First-principles data

1,5-cyclooctadiene (cod) adlayer on Rh(100), 1.16 nm² cell, cod: 1,5-cyclooctadiene | RPBE//rev-vdW-DF2 (remark: not checked against measurements) | average adsorption energy per adsorbate at a coverage of 0.9 nm⁻² (negative if bound) -0.30 eV | average adsorption energy per adsorbate at a coverage of 1.7 nm⁻² (negative if bound) -0.19 eV | average adsorption energy per adsorbate at a coverage of 3.4 nm⁻² (negative if bound) 0.20 eV
an adlayer of cod on Al/Cu-terminated θ-CuAl2(101), 1.88 nm² cell, cod: 1,5-cyclooctadiene | rev-vdW-DF2 (remark: not checked against measurements; the surface itself rearranges; a forced packing, past saturation) | average adsorption energy per adsorbate at a coverage of 3.7 nm⁻² (negative if bound) -0.33 eV
NH3/η2-CuAl(001) (Al/Cu-terminated, b < c < a setting), lateral cell area: 1.23 nm² | rev-vdW-DF2 (remark: not checked against measurements) | average adsorption energy per adsorbate at a coverage of 0.8 nm⁻² (negative if bound) -1.14 eV | average adsorption energy per adsorbate at a coverage of 4.1 nm⁻² (negative if bound) -0.92 eV | average adsorption energy per adsorbate at a coverage of 5.7 nm⁻² (negative if bound) -0.76 eV | average adsorption energy per adsorbate at a coverage of 6.5 nm⁻² (negative if bound) -0.67 eV